DFT results

With LAK, we obtain for CsRb$_{2}$Ag$_{3}$As$_{2}$ [R-3m] ((0001)-plane biaxial strain: -4.5%, cell clamped out of plane) a hole mass (harmonic mean over directions) of 0.575 m_e.
With DFT-LDA, we obtain for CaTaNO2 [No. 140] a hole mass (harmonic mean over directions) of 0.407 m_e.
With rev-vdW-DF2, we obtain for FeC4O4 [Ibam] (-1% uniaxial strain along [100]) a hole mass (harmonic mean over directions) of 2.423 m_e, an energy relative to the unstrained cell of 0.226 meV/atom and a uniaxial stress, positive in tension of -0.236 GPa.
Calculations on Se$_{2}$S [P1] ((001) plane strained biaxially by -1.2%) with TASK (remark: doubtful) yield a hole mass (harmonic mean over directions) of 2.158 m_e.
With r²SCAN, we obtain for scandium(III) sulfide [Fddd] ((001)-plane biaxial strain: +2.4%, cell clamped out of plane) a hole mass (harmonic mean over directions) of 0.469 m_e, an energy relative to the unstrained cell of 10.62 meV/atom and a mean in-plane stress, positive in tension of 3.147 GPa.
Calculations on Cl$_{3}$F [Cmc2$_{1}$] with DFT-LDA yield a hole mass (harmonic mean over directions) of 5.564 m_e.
Calculations on H$_{3}$PSe$_{4}$ [Cm] with GLLB-SC yield a hole mass (harmonic mean over directions) of 1.343 m_e.
Calculations on Ba$_{3}$ZrTi$_{2}$O$_{9}$ [Amm2] with r2SCAN-L (remark: doubtful) yield a hole mass (harmonic mean over directions) of 1.487 m_e.
With r2SCAN+D3(BJ), we obtain for beta-TeO2 [Pbca] (+1.6% uniaxial strain along [001]) a hole mass (harmonic mean over directions) of 0.843 m_e.
Calculations on Mg$_{2}$Hg$_{2}$SSe$_{3}$ [P3m1] with MS1 yield a hole mass (harmonic mean over directions) of 0.170 m_e.
With WC, we obtain for AgHBr2 [I4/mcm] (remark: doubtful) a hole mass (harmonic mean over directions) of 1.341 m_e.
Calculations on Ca$_{2}$SnSiP$_{4}$ [I-4] (in the unit cell of Cd$_{2}$SnSiP$_{4}$) with WC (remark: doubtful) yield a hole mass (harmonic mean over directions) of 1.498 m_e.
Calculations on LaBiIn$_{2}$O$_{6}$ [P-6m2] with LAK yield a hole mass (harmonic mean over directions) of 1.905 m_e.
Calculations on α-magnesium sesquicarbide with AM05 (remark: doubtful) yield a hole mass (harmonic mean over directions) of 1.276 m_e.
Calculations on C6H4F8N2O6 [P-1] (at 0.5 GPa) with HISS (remark: doubtful) yield a hole mass (harmonic mean over directions) of 5.271 m_e.
Calculations on Y2TaN3O [Immm] with BEEF-vdW yield a hole mass (harmonic mean over directions) of 0.295 m_e.